Calculated properties

With PBE, we obtain for LuB3O6 [P6_3] a density of 5.55 g cm⁻³ and an energy of cohesion of 6.63 eV atom⁻¹.
With r2SCAN, we obtain for Sr2VSiO6 [Fm-3m] (spin-restricted) a density of 5.52 g cm⁻³, an energy of cohesion of 5.99 eV atom⁻¹ and a N(EF) of 0.576 per eV per atom.
With r2SCAN, we obtain for Na3Au2O4F [C2/m] a density of 6.97 g cm⁻³, an energy relative to the most stable decomposition products of 21 meV per atom and an energy of cohesion of 3.52 eV atom⁻¹.
With r2SCAN, we obtain for LuFe2Si2 [I4/mmm] a density of 7.61 g cm⁻³, an energy of cohesion of 5.16 eV atom⁻¹ and a N(EF) of 0.30 per eV per atom.
With PBE, we obtain for W8AlGe [Cmmm] a density of 16.37 g cm⁻³, an energy relative to the most stable decomposition products of 118 meV per atom, an energy of cohesion of 7.34 eV atom⁻¹ and a N(EF) of 0.53 per eV per atom.
With r2SCAN, we obtain for CuAl2Si4O12 [C2] a density of 1.71 g cm⁻³, an energy relative to the most stable decomposition products of 119 meV per atom and an energy of cohesion of 6.10 eV atom⁻¹.
Calculations on MgIr3 [Pm-3m] with r2SCAN yield a density of 17.25 g cm⁻³, an energy relative to the most stable decomposition products of 138 meV per atom, an energy of cohesion of 5.91 eV atom⁻¹ and a N(EF) of 0.76 per eV per atom.
With r2SCAN, we obtain for La2AsO2 [Fddd] a density of 5.68 g cm⁻³ and an energy of cohesion of 6.22 eV atom⁻¹.